Relaxed structures from a DFT study of these cases:
- H2 adsorbed on wurtzite CoO(0001) with 5.7 bridging OH per nm² (a model of cobalt's native oxide), carrying the product of O-H* + Mo(NtBu)2(NMe2)2 → O-Mo(NtBu)2(NMe2)* + HNMe2
- the reaction Mo(NtBu)2(NMe2)* + H2 → MoH(NtBu)(NHtBu)(NMe2)* on wurtzite CoO(0001) with 5.7 bridging OH per nm² (a model of cobalt's native oxide), carrying the product of O-H* + Mo(NtBu)2(NMe2)2 → O-Mo(NtBu)2(NMe2)* + HNMe2
- the reaction Mo(NtBu)2(NMe2)* + H2 → MoH(NtBu)2* + HNMe2 on wurtzite CoO(0001) with 5.7 bridging OH per nm² (a model of cobalt's native oxide), carrying the product of O-H* + Mo(NtBu)2(NMe2)2 → O-Mo(NtBu)2(NMe2)* + HNMe2

They can include metastable forms and reference structures, such as a clean host or a free molecule. Learned potentials proposed many of the starting structures, and made any amorphous part.

A slab (C10Co48H39MoN3O56), relaxed in r2SCAN+rVV10 with the first 40 atoms held:
157
Lattice="12.7368 0 0 -6.3684 11.0304 0 0 0 30" pbc="T T F"
H 1.754 0.906 6.001
H 8.122 0.905 6.001
H 0.161 3.662 6
H 6.529 3.664 6.001
H -1.429 6.42 6.001
H 4.937 6.42 6.001
H -3.023 9.176 6.001
H 3.343 9.178 6.001
O 1.616 0.842 6.953
O 7.983 0.842 6.953
O 4.662 0.851 7.036
O 11.029 0.853 7.035
O 0.023 3.598 6.952
O 3.07 3.609 7.035
O 6.391 3.6 6.953
O 9.437 3.61 7.036
O -1.568 6.356 6.953
O 1.477 6.366 7.036
O 4.799 6.357 6.953
O 7.845 6.368 7.035
O -3.161 9.113 6.953
O -0.115 9.124 7.035
O 3.206 9.114 6.953
O 6.253 9.126 7.036
Co -0.131 1.685 7.573
Co 6.238 1.686 7.574
Co -1.722 4.443 7.574
Co 4.645 4.444 7.574
Co -3.314 7.199 7.574
Co 3.053 7.201 7.574
Co -4.906 9.958 7.574
Co 1.46 9.959 7.574
Co 3.228 1.888 7.74
Co 9.595 1.89 7.74
Co 1.635 4.645 7.739
Co 8.002 4.647 7.74
Co 0.044 7.403 7.741
Co 6.411 7.405 7.74
Co -1.55 10.16 7.74
Co 4.818 10.162 7.739
O 6.339 1.771 9.512
O -0.089 1.918 9.521
O 4.712 4.53 9.518
O -1.696 4.642 9.54
O 3.248 7.34 9.478
O -3.201 7.361 9.543
O 1.584 10.033 9.51
O -4.833 10.163 9.51
O 3.236 1.807 9.703
O 9.531 1.902 9.698
O 1.607 4.509 9.685
O 7.919 4.666 9.699
O 0.005 7.302 9.702
O 6.402 7.438 9.702
O -1.536 10.067 9.698
O 4.8 10.207 9.702
Co 7.941 0.854 10.116
Co 1.513 0.987 10.119
Co 6.321 3.621 10.121
Co 4.812 6.379 10.12
Co -3.243 9.226 10.129
Co 3.208 9.168 10.139
Co -0.109 3.745 10.222
Co 1.677 6.397 10.189
Co -1.649 6.44 10.298
Co 4.811 0.875 10.388
Co 11.129 1.019 10.398
Co 3.194 3.636 10.424
Co 9.501 3.747 10.386
Co 7.973 6.51 10.4
Co 0.054 9.148 10.372
Co 6.377 9.284 10.396
O 8.004 0.635 12.016
O 1.416 1.067 12.032
O 6.379 3.387 12.021
O 4.959 6.166 12.013
O 3.311 8.976 12.038
O -3.344 9.298 12.045
O -0.177 3.933 12.147
O 1.895 6.35 12.1
O -1.6 6.473 12.278
O 4.841 0.762 12.379
O 11.073 1.104 12.397
O 3.228 3.554 12.425
O 9.403 3.784 12.376
O 7.963 6.561 12.404
O 0.128 9.066 12.365
O 6.321 9.343 12.394
Co 6.514 1.633 12.82
Co -0.023 2.108 12.808
Co 4.917 4.414 12.838
Co 7.696 4.639 12.833
Co 0.208 7.155 12.751
Co 3.481 7.205 12.783
Co -4.795 10.327 12.836
Co 3.123 1.66 12.893
Co 9.311 1.869 12.852
Co 6.251 7.424 12.861
Co -3.142 7.54 12.865
Co -1.609 9.894 12.864
Co 1.806 9.936 12.852
Co 4.619 10.218 12.873
Co 1.573 4.594 12.984
Co -1.72 4.687 13.05
O 2.527 0.329 14.245
O 0.934 3.034 14.247
O 4.812 7.473 14.243
O -2.223 8.624 14.236
O 7.856 1.905 14.254
O 6.288 4.699 14.259
O 0.733 6.018 14.287
O 3.179 10.267 14.259
H 1.498 2.499 14.816
H 7.669 2.662 14.822
H 6.137 5.488 14.795
H 4.66 8.233 14.816
H -3.236 10.865 14.808
H 3.015 11.011 14.848
H -1.66 8.165 14.889
H 9.995 2.562 15.13
H 8.677 4.569 15.077
N -1.943 4.525 15.172
H -3.286 6.168 15.205
H -0.976 2.663 15.387
C 9.501 5.129 15.538
C 10.802 3.12 15.623
Mo -0.281 5.611 15.768
H -0.632 9.781 16.087
H 2.723 3.163 16.334
N -0.943 7.139 16.382
H 9.351 5.109 16.623
H 10.632 3.067 16.705
H -2.942 8.854 16.65
H 3.18 5.546 16.797
H 0.804 9.096 16.86
N 0.646 4.789 16.995
C -0.243 9.363 17.018
H 1.454 2.278 17.21
C 2.257 3.011 17.309
C -1.051 8.126 17.438
C -2.533 8.493 17.595
C 1.717 4.342 17.85
C 2.838 5.387 17.822
H -0.297 10.133 17.791
H -3.108 7.619 17.91
H 3.013 2.61 17.989
H 2.489 6.341 18.22
H 3.684 5.048 18.426
H -2.647 9.272 18.352
H 0.542 7.319 18.661
C -0.514 7.573 18.757
H -1.057 6.668 19.038
H 0.386 3.411 19.284
C 1.188 4.151 19.274
H -0.625 8.312 19.554
H 0.797 5.09 19.666
H 1.988 3.804 19.932

A slab (C10Co48H41MoN3O56), relaxed in r2SCAN+rVV10 with the first 40 atoms held:
159
Lattice="12.7368 0 0 -6.3684 11.0304 0 0 0 30" pbc="T T F"
H 1.754 0.906 6.001
H 8.122 0.905 6.001
H 0.161 3.662 6
H 6.529 3.664 6.001
H -1.429 6.42 6.001
H 4.937 6.42 6.001
H -3.023 9.176 6.001
H 3.343 9.178 6.001
O 1.616 0.842 6.953
O 7.983 0.842 6.953
O 4.662 0.851 7.036
O 11.029 0.853 7.035
O 0.023 3.598 6.952
O 3.07 3.609 7.035
O 6.391 3.6 6.953
O 9.437 3.61 7.036
O -1.568 6.356 6.953
O 1.477 6.366 7.036
O 4.799 6.357 6.953
O 7.845 6.368 7.035
O -3.161 9.113 6.953
O -0.115 9.124 7.035
O 3.206 9.114 6.953
O 6.253 9.126 7.036
Co -0.131 1.685 7.573
Co 6.238 1.686 7.574
Co -1.722 4.443 7.574
Co 4.645 4.444 7.574
Co -3.314 7.199 7.574
Co 3.053 7.201 7.574
Co -4.906 9.958 7.574
Co 1.46 9.959 7.574
Co 3.228 1.888 7.74
Co 9.595 1.89 7.74
Co 1.635 4.645 7.739
Co 8.002 4.647 7.74
Co 0.044 7.403 7.741
Co 6.411 7.405 7.74
Co -1.55 10.16 7.74
Co 4.818 10.162 7.739
O 6.341 1.765 9.511
O -0.088 1.919 9.521
O 4.716 4.526 9.517
O -1.69 4.64 9.542
O 3.247 7.333 9.48
O -3.199 7.358 9.542
O 1.586 10.029 9.51
O -4.832 10.159 9.508
O 3.239 1.802 9.702
O 9.532 1.902 9.697
O 1.606 4.504 9.686
O 7.92 4.663 9.698
O 0.011 7.299 9.703
O 6.404 7.435 9.702
O -1.532 10.062 9.698
O 4.798 10.203 9.701
Co 7.944 0.85 10.116
Co 1.514 0.984 10.112
Co 6.325 3.615 10.121
Co 4.814 6.374 10.118
Co -3.241 9.223 10.127
Co 3.208 9.161 10.141
Co -0.107 3.743 10.233
Co 1.678 6.389 10.198
Co -1.645 6.44 10.296
Co 4.815 0.868 10.386
Co 11.13 1.016 10.395
Co 3.196 3.632 10.421
Co 9.503 3.747 10.385
Co 7.975 6.507 10.4
Co 0.057 9.144 10.376
Co 6.377 9.281 10.395
O 8.005 0.631 12.016
O 1.418 1.062 12.024
O 6.379 3.382 12.02
O 4.962 6.162 12.01
O 3.307 8.966 12.04
O -3.345 9.298 12.041
O 1.895 6.335 12.11
O -0.184 3.927 12.162
O -1.598 6.482 12.276
O 4.846 0.753 12.377
O 11.071 1.097 12.392
O 3.23 3.548 12.42
O 9.403 3.782 12.375
O 7.965 6.557 12.402
O 0.128 9.059 12.371
O 6.321 9.339 12.392
Co 6.516 1.629 12.82
Co -0.026 2.095 12.806
Co 4.917 4.411 12.838
Co 7.694 4.635 12.832
Co 0.214 7.148 12.756
Co 3.482 7.196 12.785
Co -4.796 10.325 12.833
Co 3.13 1.651 12.878
Co 9.311 1.866 12.851
Co 6.255 7.42 12.859
Co -3.145 7.543 12.868
Co -1.61 9.887 12.869
Co 1.805 9.932 12.854
Co 4.619 10.211 12.872
Co 1.572 4.571 12.992
Co -1.73 4.7 13.05
O 2.523 0.333 14.242
O 0.964 2.979 14.249
O 4.818 7.464 14.237
O -2.249 8.635 14.243
O 7.858 1.903 14.253
O 6.287 4.692 14.257
O 0.725 5.999 14.294
O 3.18 10.273 14.253
H 1.553 2.393 14.74
H 7.67 2.659 14.821
H 6.131 5.477 14.797
H 4.661 8.212 14.824
H -3.245 10.864 14.808
H 3.018 11.017 14.843
H -1.691 8.186 14.911
H 9.985 2.602 15.114
H 8.652 4.602 15.073
N -1.966 4.571 15.166
H -3.32 6.205 15.207
H -0.985 2.714 15.366
C 9.474 5.164 15.535
C 10.79 3.163 15.608
Mo -0.311 5.658 15.775
H 2.763 3.802 15.881
H 2.487 7.584 15.976
H -0.984 9.895 16.14
N -0.95 7.208 16.37
H 9.326 5.138 16.621
H 2.726 7.97 16.567
H 10.626 3.1 16.691
H 0.591 9.353 16.735
H 3.207 5.259 16.773
H -3.09 8.675 16.822
H 1.028 2.184 16.878
C 2.912 4.214 16.881
N 0.56 4.785 17.006
C -0.456 9.494 17.008
H 3.725 3.671 17.369
C -1.077 8.162 17.456
C 1.622 4.103 17.705
C -2.575 8.356 17.73
H -0.512 10.228 17.815
C 1.211 2.633 17.855
H -3.022 7.421 18.074
H 2.004 2.072 18.354
H 0.299 2.552 18.449
H 0.696 7.542 18.522
H -2.72 9.115 18.502
C -0.371 7.657 18.711
H 2.144 5.768 18.993
H -0.768 6.685 19.01
C 1.829 4.728 19.087
H -0.507 8.362 19.535
H 2.602 4.181 19.631
H 0.905 4.696 19.666

A slab (C10Co48H41MoN3O56), relaxed in r2SCAN+rVV10 with the first 40 atoms held:
159
Lattice="12.7368 0 0 -6.3684 11.0304 0 0 0 30" pbc="T T F"
H 1.754 0.906 6.001
H 8.122 0.905 6.001
H 0.161 3.662 6
H 6.529 3.664 6.001
H -1.429 6.42 6.001
H 4.937 6.42 6.001
H -3.023 9.176 6.001
H 3.343 9.178 6.001
O 1.616 0.842 6.953
O 7.983 0.842 6.953
O 4.662 0.851 7.036
O 11.029 0.853 7.035
O 0.023 3.598 6.952
O 3.07 3.609 7.035
O 6.391 3.6 6.953
O 9.437 3.61 7.036
O -1.568 6.356 6.953
O 1.477 6.366 7.036
O 4.799 6.357 6.953
O 7.845 6.368 7.035
O -3.161 9.113 6.953
O -0.115 9.124 7.035
O 3.206 9.114 6.953
O 6.253 9.126 7.036
Co -0.131 1.685 7.573
Co 6.238 1.686 7.574
Co -1.722 4.443 7.574
Co 4.645 4.444 7.574
Co -3.314 7.199 7.574
Co 3.053 7.201 7.574
Co -4.906 9.958 7.574
Co 1.46 9.959 7.574
Co 3.228 1.888 7.74
Co 9.595 1.89 7.74
Co 1.635 4.645 7.739
Co 8.002 4.647 7.74
Co 0.044 7.403 7.741
Co 6.411 7.405 7.74
Co -1.55 10.16 7.74
Co 4.818 10.162 7.739
O 6.343 1.764 9.511
O -0.089 1.918 9.521
O 4.718 4.525 9.517
O -1.69 4.639 9.542
O 3.25 7.333 9.479
O -3.2 7.357 9.541
O 1.585 10.029 9.51
O -4.834 10.157 9.508
O 3.239 1.8 9.701
O 9.533 1.901 9.698
O 1.605 4.501 9.686
O 7.922 4.663 9.699
O 0.011 7.299 9.702
O 6.403 7.434 9.702
O -1.532 10.061 9.697
O 4.798 10.202 9.702
Co 7.945 0.85 10.118
Co 1.513 0.983 10.112
Co 6.327 3.615 10.122
Co 4.814 6.373 10.121
Co -3.242 9.222 10.125
Co 3.208 9.16 10.14
Co -0.108 3.741 10.236
Co 1.679 6.388 10.192
Co -1.645 6.44 10.294
Co 4.816 0.867 10.385
Co 11.129 1.015 10.397
Co 3.196 3.63 10.419
Co 9.505 3.746 10.388
Co 7.975 6.506 10.401
Co 0.057 9.143 10.377
Co 6.376 9.28 10.396
O 8.007 0.63 12.019
O 1.418 1.06 12.024
O 6.382 3.381 12.021
O 4.961 6.16 12.013
O 3.305 8.965 12.039
O -3.346 9.298 12.039
O 1.898 6.33 12.102
O -0.189 3.922 12.165
O -1.598 6.486 12.272
O 4.849 0.752 12.376
O 11.069 1.092 12.395
O 3.234 3.543 12.418
O 9.406 3.784 12.379
O 7.963 6.556 12.404
O 0.127 9.056 12.372
O 6.319 9.337 12.393
Co 0.218 7.144 12.749
Co 6.517 1.628 12.822
Co -0.027 2.09 12.81
Co 4.919 4.408 12.838
Co 7.697 4.634 12.835
Co 3.48 7.194 12.785
Co -4.797 10.323 12.833
Co 3.131 1.647 12.876
Co 9.313 1.867 12.854
Co 6.251 7.418 12.863
Co -3.147 7.543 12.865
Co -1.612 9.886 12.867
Co 1.804 9.93 12.855
Co 4.615 10.207 12.874
Co 1.574 4.562 12.985
Co -1.729 4.709 13.053
O 2.526 0.33 14.241
O 0.97 2.971 14.249
O 4.811 7.47 14.241
O -2.253 8.636 14.242
O 7.859 1.904 14.254
O 6.287 4.69 14.259
O 0.727 5.977 14.277
O 3.179 10.257 14.262
H 1.563 2.384 14.734
H 7.672 2.662 14.821
H 6.132 5.473 14.802
H 4.657 8.23 14.814
H -3.242 10.86 14.805
H -1.685 8.191 14.904
H 3.019 11.002 14.852
H 9.973 2.646 15.11
H 8.65 4.662 15.084
N -1.969 4.61 15.174
H -3.305 6.257 15.212
H -0.998 2.747 15.374
C 9.478 5.217 15.543
C 10.777 3.201 15.613
Mo -0.298 5.678 15.771
H 2.797 3.869 15.883
H -0.747 9.925 15.935
N -0.865 7.263 16.346
H 0.831 9.311 16.453
H 9.33 5.195 16.629
H 10.604 3.132 16.693
H 1.068 2.218 16.827
H 3.206 5.324 16.798
C -0.183 9.543 16.789
C 2.931 4.27 16.89
H -2.874 8.896 16.858
N 0.577 4.809 17.002
H 3.751 3.736 17.376
C -0.853 8.289 17.372
H -0.128 10.33 17.545
C 1.638 4.124 17.701
C -2.31 8.594 17.743
C 1.24 2.646 17.815
H -2.785 7.708 18.169
H 2.035 2.082 18.309
H 0.961 7.631 18.342
H 0.325 2.543 18.4
H -2.352 9.399 18.479
C -0.081 7.821 18.603
H -1.684 4.646 18.738
H 2.132 5.759 19.04
H -0.506 6.897 18.996
C 1.821 4.716 19.101
H -2.293 4.561 19.158
H -0.112 8.584 19.384
H 2.588 4.158 19.643
H 0.89 4.665 19.666

A slab (C10Co48H39MoN3O56), relaxed in r2SCAN+rVV10 with the first 40 atoms held:
157
Lattice="12.7368 0 0 -6.3684 11.0304 0 0 0 30" pbc="T T F"
H 1.754 0.906 6.001
H 8.122 0.905 6.001
H 0.161 3.662 6
H 6.529 3.664 6.001
H -1.429 6.42 6.001
H 4.937 6.42 6.001
H -3.023 9.176 6.001
H 3.343 9.178 6.001
O 1.616 0.842 6.953
O 7.983 0.842 6.953
O 4.662 0.851 7.036
O 11.029 0.853 7.035
O 0.023 3.598 6.952
O 3.07 3.609 7.035
O 6.391 3.6 6.953
O 9.437 3.61 7.036
O -1.568 6.356 6.953
O 1.477 6.366 7.036
O 4.799 6.357 6.953
O 7.845 6.368 7.035
O -3.161 9.113 6.953
O -0.115 9.124 7.035
O 3.206 9.114 6.953
O 6.253 9.126 7.036
Co -0.131 1.685 7.573
Co 6.238 1.686 7.574
Co -1.722 4.443 7.574
Co 4.645 4.444 7.574
Co -3.314 7.199 7.574
Co 3.053 7.201 7.574
Co -4.906 9.958 7.574
Co 1.46 9.959 7.574
Co 3.228 1.888 7.74
Co 9.595 1.89 7.74
Co 1.635 4.645 7.739
Co 8.002 4.647 7.74
Co 0.044 7.403 7.741
Co 6.411 7.405 7.74
Co -1.55 10.16 7.74
Co 4.818 10.162 7.739
O 6.342 1.765 9.511
O -0.089 1.918 9.521
O 4.717 4.526 9.517
O -1.691 4.639 9.542
O 3.248 7.333 9.479
O -3.2 7.358 9.542
O 1.586 10.029 9.51
O -4.833 10.157 9.509
O 3.239 1.801 9.701
O 9.532 1.901 9.698
O 1.605 4.502 9.686
O 7.921 4.663 9.699
O 0.01 7.299 9.702
O 6.403 7.434 9.702
O -1.533 10.061 9.697
O 4.799 10.203 9.702
Co 7.945 0.85 10.117
Co 1.514 0.983 10.112
Co 6.326 3.615 10.122
Co 4.814 6.374 10.121
Co -3.242 9.222 10.127
Co 3.209 9.16 10.139
Co -0.109 3.741 10.233
Co 1.678 6.388 10.194
Co -1.647 6.439 10.295
Co 4.815 0.868 10.385
Co 11.129 1.015 10.396
Co 3.197 3.631 10.419
Co 9.504 3.746 10.386
Co 7.974 6.507 10.401
Co 0.057 9.144 10.375
Co 6.376 9.28 10.396
O 8.007 0.63 12.017
O 1.418 1.061 12.024
O 6.381 3.382 12.022
O 4.96 6.161 12.013
O 3.306 8.965 12.038
O -3.345 9.298 12.041
O 1.895 6.333 12.105
O -0.188 3.923 12.162
O -1.601 6.481 12.274
O 4.848 0.753 12.375
O 11.07 1.094 12.395
O 3.232 3.546 12.418
O 9.403 3.783 12.377
O 7.963 6.558 12.405
O 0.128 9.058 12.369
O 6.32 9.338 12.394
Co 0.213 7.146 12.748
Co 6.517 1.629 12.821
Co -0.027 2.092 12.807
Co 4.918 4.409 12.838
Co 7.695 4.636 12.834
Co 3.479 7.195 12.786
Co -4.796 10.324 12.834
Co 3.131 1.649 12.875
Co 9.312 1.867 12.853
Co 6.251 7.419 12.863
Co -3.146 7.543 12.868
Co -1.61 9.887 12.867
Co 1.805 9.93 12.853
Co 4.616 10.208 12.873
Co 1.572 4.566 12.985
Co -1.73 4.702 13.053
O 2.526 0.333 14.241
O 0.968 2.977 14.247
O 4.811 7.471 14.242
O -2.246 8.636 14.242
O 7.859 1.902 14.254
O 6.287 4.693 14.259
O 0.716 5.986 14.28
O 3.179 10.258 14.26
H 1.562 2.391 14.732
H 7.672 2.658 14.822
H 6.131 5.476 14.801
H 4.657 8.232 14.814
H -3.24 10.864 14.805
H 3.018 11.003 14.849
H -1.685 8.187 14.907
H 9.984 2.611 15.123
H 8.652 4.618 15.086
N -1.967 4.579 15.172
H -3.314 6.218 15.214
H -0.986 2.722 15.373
C 9.478 5.178 15.544
C 10.789 3.172 15.616
H 2.794 3.881 15.845
Mo -0.305 5.662 15.771
H -0.781 9.893 16.055
N -0.919 7.225 16.359
H 9.332 5.155 16.631
H 10.626 3.11 16.699
H 3.195 5.347 16.745
H 0.759 9.266 16.661
H 1.098 2.212 16.826
C 2.938 4.29 16.848
H -2.963 8.832 16.793
C -0.276 9.484 16.933
N 0.577 4.798 17.001
H 3.775 3.772 17.322
C -0.98 8.209 17.422
C 1.661 4.129 17.681
C -2.46 8.501 17.703
H -0.279 10.244 17.718
C 1.286 2.646 17.808
H -2.96 7.602 18.068
H 2.099 2.095 18.286
H 0.385 2.533 18.413
H 0.764 7.522 18.497
H -2.552 9.281 18.462
C -0.296 7.693 18.686
H 2.165 5.774 19.003
H -0.739 6.747 19.004
C 1.862 4.73 19.074
H -0.394 8.419 19.496
H 2.642 4.181 19.607
H 0.94 4.675 19.654

A slab (C10Co48H41MoN3O56), relaxed in r2SCAN+rVV10 with the first 40 atoms held:
159
Lattice="12.7368 0 0 -6.3684 11.0304 0 0 0 30" pbc="T T F"
H 1.754 0.906 6.001
H 8.122 0.905 6.001
H 0.161 3.662 6
H 6.529 3.664 6.001
H -1.429 6.42 6.001
H 4.937 6.42 6.001
H -3.023 9.176 6.001
H 3.343 9.178 6.001
O 1.616 0.842 6.953
O 7.983 0.842 6.953
O 4.662 0.851 7.036
O 11.029 0.853 7.035
O 0.023 3.598 6.952
O 3.07 3.609 7.035
O 6.391 3.6 6.953
O 9.437 3.61 7.036
O -1.568 6.356 6.953
O 1.477 6.366 7.036
O 4.799 6.357 6.953
O 7.845 6.368 7.035
O -3.161 9.113 6.953
O -0.115 9.124 7.035
O 3.206 9.114 6.953
O 6.253 9.126 7.036
Co -0.131 1.685 7.573
Co 6.238 1.686 7.574
Co -1.722 4.443 7.574
Co 4.645 4.444 7.574
Co -3.314 7.199 7.574
Co 3.053 7.201 7.574
Co -4.906 9.958 7.574
Co 1.46 9.959 7.574
Co 3.228 1.888 7.74
Co 9.595 1.89 7.74
Co 1.635 4.645 7.739
Co 8.002 4.647 7.74
Co 0.044 7.403 7.741
Co 6.411 7.405 7.74
Co -1.55 10.16 7.74
Co 4.818 10.162 7.739
O 6.343 1.765 9.511
O -0.089 1.918 9.521
O 4.718 4.525 9.517
O -1.69 4.639 9.542
O 3.25 7.333 9.479
O -3.2 7.357 9.541
O 1.585 10.029 9.51
O -4.834 10.158 9.508
O 3.239 1.8 9.701
O 9.533 1.901 9.698
O 1.605 4.501 9.686
O 7.922 4.663 9.699
O 0.011 7.299 9.702
O 6.403 7.434 9.702
O -1.532 10.06 9.697
O 4.798 10.202 9.702
Co 7.945 0.85 10.118
Co 1.513 0.983 10.112
Co 6.327 3.615 10.122
Co 4.814 6.373 10.12
Co -3.241 9.222 10.124
Co 3.208 9.16 10.14
Co -0.109 3.741 10.237
Co 1.679 6.388 10.193
Co -1.645 6.44 10.293
Co 4.816 0.867 10.385
Co 11.129 1.015 10.397
Co 3.196 3.63 10.418
Co 9.505 3.746 10.388
Co 7.975 6.506 10.401
Co 0.058 9.143 10.377
Co 6.376 9.28 10.396
O 8.008 0.63 12.019
O 1.418 1.06 12.024
O 6.382 3.381 12.021
O 4.961 6.16 12.013
O 3.305 8.964 12.039
O -3.346 9.298 12.038
O 1.898 6.33 12.103
O -0.19 3.921 12.166
O -1.598 6.487 12.271
O 4.849 0.752 12.375
O 11.069 1.092 12.396
O 3.234 3.543 12.417
O 9.406 3.784 12.379
O 7.963 6.556 12.404
O 0.127 9.056 12.372
O 6.319 9.337 12.393
Co 0.218 7.143 12.749
Co 6.517 1.628 12.822
Co -0.027 2.09 12.811
Co 4.919 4.408 12.838
Co 7.696 4.634 12.836
Co 3.479 7.194 12.786
Co -4.797 10.323 12.833
Co 3.131 1.647 12.875
Co 9.313 1.867 12.854
Co 6.251 7.418 12.863
Co -3.148 7.544 12.865
Co -1.611 9.886 12.866
Co 1.804 9.929 12.855
Co 4.615 10.207 12.874
Co 1.574 4.561 12.985
Co -1.73 4.71 13.054
O 2.527 0.33 14.24
O 0.971 2.97 14.25
O 4.811 7.47 14.241
O -2.253 8.637 14.242
O 7.859 1.904 14.254
O 6.287 4.691 14.259
O 0.727 5.975 14.277
O 3.179 10.256 14.263
H 1.565 2.383 14.733
H 7.672 2.661 14.821
H 6.131 5.473 14.802
H 4.657 8.231 14.814
H -3.241 10.86 14.804
H -1.685 8.192 14.903
H 3.019 11.001 14.852
H 9.97 2.651 15.111
H 8.647 4.668 15.084
N -1.972 4.614 15.174
H -3.307 6.263 15.211
H -1.002 2.751 15.375
C 9.476 5.223 15.544
C 10.774 3.205 15.613
Mo -0.299 5.682 15.771
H 2.798 3.874 15.895
H -0.689 9.921 15.899
N -0.859 7.27 16.343
H 0.876 9.285 16.429
H 9.328 5.202 16.629
H 10.601 3.137 16.693
H 1.063 2.22 16.822
H 3.204 5.323 16.82
H -2.837 8.948 16.839
C -0.134 9.54 16.76
C 2.927 4.27 16.905
N 0.573 4.811 17.003
H 3.743 3.732 17.393
C -0.828 8.306 17.357
H -0.066 10.337 17.505
C 1.628 4.122 17.707
C -2.279 8.643 17.726
C 1.228 2.644 17.812
H -2.77 7.772 18.163
H 2.018 2.078 18.311
H 0.973 7.62 18.333
H 0.308 2.54 18.39
H -2.303 9.457 18.455
C -0.064 7.837 18.593
H -1.692 4.669 18.735
H -0.509 6.928 18.999
C 1.802 4.709 19.11
H 2.115 5.751 19.056
H -2.302 4.576 19.153
H -0.077 8.61 19.364
H 2.564 4.147 19.655
H 0.866 4.656 19.667

A slab (C10Co48H41MoN3O56), relaxed in r2SCAN+rVV10 with the first 40 atoms held:
159
Lattice="12.7368 0 0 -6.3684 11.0304 0 0 0 30" pbc="T T F"
H 1.754 0.906 6.001
H 8.122 0.905 6.001
H 0.161 3.662 6
H 6.529 3.664 6.001
H -1.429 6.42 6.001
H 4.937 6.42 6.001
H -3.023 9.176 6.001
H 3.343 9.178 6.001
O 1.616 0.842 6.953
O 7.983 0.842 6.953
O 4.662 0.851 7.036
O 11.029 0.853 7.035
O 0.023 3.598 6.952
O 3.07 3.609 7.035
O 6.391 3.6 6.953
O 9.437 3.61 7.036
O -1.568 6.356 6.953
O 1.477 6.366 7.036
O 4.799 6.357 6.953
O 7.845 6.368 7.035
O -3.161 9.113 6.953
O -0.115 9.124 7.035
O 3.206 9.114 6.953
O 6.253 9.126 7.036
Co -0.131 1.685 7.573
Co 6.238 1.686 7.574
Co -1.722 4.443 7.574
Co 4.645 4.444 7.574
Co -3.314 7.199 7.574
Co 3.053 7.201 7.574
Co -4.906 9.958 7.574
Co 1.46 9.959 7.574
Co 3.228 1.888 7.74
Co 9.595 1.89 7.74
Co 1.635 4.645 7.739
Co 8.002 4.647 7.74
Co 0.044 7.403 7.741
Co 6.411 7.405 7.74
Co -1.55 10.16 7.74
Co 4.818 10.162 7.739
O 6.34 1.765 9.512
O -0.087 1.916 9.521
O 4.718 4.526 9.518
O -1.692 4.639 9.54
O 3.252 7.337 9.478
O -3.2 7.358 9.542
O 1.587 10.032 9.51
O -4.833 10.159 9.509
O 3.238 1.802 9.703
O 9.533 1.903 9.698
O 1.61 4.503 9.684
O 7.922 4.663 9.699
O 0.008 7.301 9.702
O 6.403 7.435 9.702
O -1.535 10.065 9.698
O 4.8 10.205 9.702
Co 7.944 0.853 10.118
Co 1.515 0.983 10.117
Co 6.327 3.615 10.122
Co 4.814 6.374 10.12
Co -3.242 9.223 10.127
Co 3.209 9.164 10.14
Co -0.106 3.742 10.223
Co 1.679 6.392 10.184
Co -1.647 6.439 10.296
Co 4.813 0.871 10.39
Co 11.13 1.017 10.398
Co 3.198 3.631 10.422
Co 9.505 3.747 10.39
Co 7.975 6.507 10.4
Co 0.056 9.147 10.372
Co 6.376 9.281 10.397
O 8.007 0.634 12.018
O 1.417 1.061 12.03
O 6.385 3.384 12.022
O 4.961 6.161 12.013
O 3.308 8.969 12.039
O -3.345 9.296 12.042
O -0.177 3.928 12.148
O 1.898 6.342 12.093
O -1.598 6.475 12.275
O 4.842 0.759 12.381
O 11.072 1.097 12.396
O 3.233 3.548 12.423
O 9.411 3.785 12.382
O 7.962 6.557 12.404
O 0.128 9.064 12.365
O 6.319 9.338 12.394
Co 0.213 7.153 12.741
Co 6.516 1.63 12.823
Co -0.025 2.099 12.806
Co 4.921 4.409 12.838
Co 7.701 4.636 12.836
Co 3.48 7.198 12.783
Co -4.796 10.322 12.836
Co 3.122 1.655 12.895
Co 9.313 1.869 12.854
Co 6.25 7.419 12.863
Co -3.144 7.538 12.862
Co -1.611 9.89 12.864
Co 1.806 9.933 12.853
Co 4.617 10.211 12.874
Co 1.576 4.582 12.979
Co -1.713 4.693 13.056
O 2.527 0.323 14.244
O 0.94 3.018 14.242
O 4.809 7.467 14.243
O -2.233 8.622 14.235
O 7.86 1.904 14.255
O 6.292 4.694 14.26
O 0.733 6.011 14.272
O 3.178 10.259 14.262
H 1.498 2.476 14.81
H 7.675 2.662 14.822
H 6.139 5.48 14.799
H 4.654 8.226 14.817
H -3.237 10.858 14.808
H -1.665 8.166 14.887
H 3.016 11.005 14.85
H 10.006 2.592 15.119
H 8.69 4.61 15.074
N -1.93 4.554 15.184
H -3.265 6.204 15.209
H -0.969 2.69 15.401
C 9.514 5.164 15.542
C 10.806 3.147 15.628
Mo -0.261 5.637 15.772
H -0.571 9.816 15.898
H 2.747 3.164 16.247
N -0.875 7.189 16.372
H 3.203 5.575 16.505
H 9.356 5.144 16.626
H 0.923 9.142 16.566
H 10.618 3.084 16.706
H -2.826 8.951 16.704
C -0.101 9.437 16.809
N 0.71 4.829 16.978
H 1.54 2.338 17.258
C 2.35 3.069 17.26
C -0.883 8.241 17.371
H -0.068 10.248 17.54
C 2.967 5.47 17.566
C -2.343 8.636 17.63
C 1.855 4.432 17.761
H 3.151 2.701 17.905
H 2.66 6.445 17.948
H -2.897 7.788 18.038
H 3.871 5.159 18.096
H -2.388 9.457 18.349
H 0.801 7.483 18.498
H -1.718 4.622 18.718
C -0.238 7.765 18.671
H -2.367 4.551 19.075
H -0.767 6.896 19.065
C 1.458 4.331 19.237
H 0.68 3.577 19.37
H -0.264 8.559 19.42
H 1.08 5.287 19.599
H 2.323 4.046 19.841
